Computed values

BaAg2Al in P63/mmc, (10-10) surface, 11.9 Å film / PBEsol / density of states within about 0.2 eV of the Fermi energy 0.665 states/eV per atom
TiCoAl₂ in R3̄m / PET-OMat-S (machine-learned potential) (remark: without LO-TO splitting) / top zone-centre optical mode 332 1/cm